Calculated properties

Crystal  Space group  Functional  Remark  Calculated band gap [eV]
DyI6Tb  C2  DFT-HSE06  4f levels left out  3.51
ordered ZnSn0.5Si0.5As2  I-42m  DFT-HSE06  -  0.75